Computed values

Calculations on an isolated GeO₂(100) slab of 5 cation planes built from the α-PbO₂-like Pbcn phase (indexing cell: 4.3 × 5.3 × 4.8 Å, adsorbates: none) with PBEsol on r²SCAN+rVV10 geometries (remark: not checked against measurements) yield a surface energy (mean of both faces) of 1.63 J/m2, an energy relative to the bulk rutile (P42/mnm) phase of 615.8 meV per cation, an energy of the crystal that it was cut from relative to the bulk rutile (P42/mnm) phase of 98.0 meV per cation and a magnitude of the difference between its faces' vacuum levels of 0.01 eV.

With r²SCAN+rVV10, we obtain for initially bare InP(110), after adsorbing 6.1 HBr per nm² (1.47 nm² cell) (remark: a rebuilt layer, which a real surface needn't reach; from a provisional projection) a mean Br-In ICOHP (added Br bonded to 1 In) of -5.23 eV and a mean Br-In bond order ICOBI (added Br bonded to 1 In) of 0.86.

Calculations on the aqueous conversion of [Si(C3H5O3)(OH)3] (tetrahedral, singlet, ligand bound by 1 alcohol O, protonated at carboxyl O) to [Si(C3H4O3)(OH)2] (tetrahedral, singlet, ligand bound by 1 alcohol O and 1 carboxyl O) (balanced by liquid water; ligand, in any protonation state: L-lactate) with PBE0-D3(BJ)/SMD//B3LYP-D4 with no outer waters (remark: not checked against measurements) yield a standard Gibbs energy change at 25 °C of 3.0 kJ/mol.

With ωB97X-D3(BJ), we obtain for gaseous Li(O2CH)⁻ (doublet, anion of: (formato)lithium) (remark: more diffuse functions might bind the anion more) a Li-O distance (center to ligand) of 1.951 Å and a O-Li-O angle of 69 degrees.

With PBE0-D3(BJ)//ωB97X-D3(BJ), we obtain for the gas-phase ion-pair formation e⁻ + AlMe(SiH3) → AlMe⁺ + SiH3⁻ + e⁻ (remark: not checked against measurements) a thermochemical threshold energy at 0 K of 7.92 eV.

Calculations on ZrO₂ in space group Pca2₁ (No. 29) ((101)-oriented film, ε = -1% (biaxial), monodomain, x1 along the long cell axis, x3 along P referenced to fluorite) with DFT-PBEsol (remark: not checked against measurements) yield an elastic constant C44 of 85 GPa, an elastic constant C55 of 90 GPa and an elastic constant C66 of 128 GPa.

With RPBE, we obtain for Mo self-diffusion along the Σ5 (310)[001] symmetric tilt grain boundary in bcc Mo (remark: the same calculation in r2SCAN missed its lab check) a migration barrier of the Mo vacancy (along [001]) of 1.13 eV, a migration barrier of the Mo vacancy (along [1-30]) of 1.26 eV, a migration barrier of the Mo self-interstitial (along [001]) of 0.09 eV and a migration barrier of the Mo self-interstitial (along [1-30]) of 0.95 eV.

With transition-state theory on r²SCAN+rVV10, we obtain for the reaction O-H* + Hf(NMe2)4 → O-Hf(NMe2)3* + HNMe2 (Hf(NMe2)4 = tetrakis(dimethylamido)hafnium) at a full inhibitor layer of bis(dimethylamino)dimethylsilane (bound by SiMe2(NMe2)2 + H* → SiC4H12N* + C2H7N; 3.1 per nm²), less one molecule per cell, on amorphous Ta2O5 with 4.7 OH per nm² (1.27 nm² cell, gas at 10 Pa) (remark: not checked against measurements; from a constrained structure, not a true saddle; one patch of a glass that a learned potential made; the slab has a lower form; with estimated vibrations) a log10 of the net rate per site in s⁻¹, ignoring competing reactions (150 °C) of -0.9, a log10 of the net rate per site in s⁻¹, ignoring competing reactions (250 °C) of -2.0 and a log10 of the net rate per site in s⁻¹, ignoring competing reactions (350 °C) of -2.8.

Calculations on tetragonal RhLaGe₃ in No. 107 (r2SCAN lattice parameters and atomic positions) with HSE06 + Boltzmann transport with a constant mean free path (remark: not checked against measurements) yield a transverse orbital magnetoresistance Δρ/ρ (averaged over three axes, with field times mean free path at 100 T nm) of 1.1 %, a transverse orbital magnetoresistance Δρ/ρ (averaged over three axes, with field times mean free path at 1000 T nm) of 34 %, a longitudinal orbital magnetoresistance Δρ/ρ (averaged over three axes, with field times mean free path at 100 T nm) of 0.53 % and a longitudinal orbital magnetoresistance Δρ/ρ (averaged over three axes, with field times mean free path at 1000 T nm) of 12 %.

With transition-state theory on rev-vdW-DF2//r²SCAN+rVV10, we obtain for the reaction [C2H3O2]* + Hf(NMe2)4 → NMe2* + [C2H3O2]Hf(NMe2)3 (Hf(NMe2)4 = tetrakis(dimethylamido)hafnium) at a full inhibitor layer of acetic acid (bound by AcOH + OH* → C2H3O2* + H2O; 3.4 per nm²) on amorphous SiO2 with 4.1 OH per nm² (1.45 nm² cell, gas at 10 Pa) (remark: not checked against measurements; from a constrained structure, not a true saddle; one patch of a glass that a learned potential made; the slab has a lower form; with estimated vibrations) a Arrhenius activation energy of the reaction from the adsorbed state (250 °C) of 0.23 eV, a log10 of the rate constant of the reaction from the adsorbed state in s⁻¹ (250 °C) of 10.9, a log10 of the reverse rate constant in s⁻¹ (250 °C) of 3.8 and a log10 of the reaction probability per collision (250 °C) of -4.6.

Calculations on the reaction OH* + PhPO3H2 → C6H6O3P* + H2O (PhPO3H2 = phenylphosphonic acid) on OH-terminated amorphous HfO₂ (6.7 OH nm⁻²) (slab cell with a surface area of 1.19 nm²) with r²SCAN+rVV10 (remark: not checked against measurements; one patch of a glass that a learned potential made; other bonds change too) yield a reaction energy (from the separated reactants to the separated products) of -0.09 eV and a desorption energy of the gaseous product of 2.16 eV.

Calculations on a Zn atom (neighbours O at 2.04, 2.07, 2.08 and 2.11 Å; H at 1.71 Å; nearest metal Zn at 2.66 Å; 1.71 Å from the defect) at interstitial H (charge -1; as H on metal; nearest metals Zn at 1.7 Å, In at 1.9 Å, Zn at 2.4 Å, In at 3.1 Å and Ga at 3.5 Å) in amorphous InGaZnO₄ (a-InGaZnO₄) with HSE06 ΔSCF on r²SCAN geometries (remark: not checked against measurements; a learned potential made the glass; usually not the lowest form at this charge; without the cell's charged background, about 0.2 eV higher per unit of positive charge) yield a core-level Zn 2p binding-energy shift (relative to its element's mean in the defect-free film) of -0.09 eV.